Calculated properties

With r²SCAN+U, we obtain for F7 Mn1 Rb1 Zr1 (Cmcm, no. 63) a Zr–F nearest-neighbor distance of 2.03 angstrom, a Mn–F nearest-neighbor distance of 2.13 angstrom and a Rb–F nearest-neighbor distance of 2.91 angstrom.

With r²SCAN+rVV10, we obtain for Bi1 In2 S4 (Imma, no. 74) an In–S nearest-neighbor distance of 2.56 angstrom and a Bi–S nearest-neighbor distance of 2.82 angstrom.

Calculations on Be2 Ho2 O7 Si1 (P-421m, no. 113) with r2SCAN meta-GGA yield a Be–O nearest-neighbor distance of 1.56 angstrom, a Si–O nearest-neighbor distance of 1.63 angstrom and a Ho–O nearest-neighbor distance of 2.24 angstrom.

Calculations on Cr1 O6 Pd1 Sb1 (P42nm, no. 102) with r²SCAN+U yield a Cr–O nearest-neighbor distance of 1.96 angstrom, a Sb–O nearest-neighbor distance of 1.98 angstrom and a Pd–O nearest-neighbor distance of 1.99 angstrom.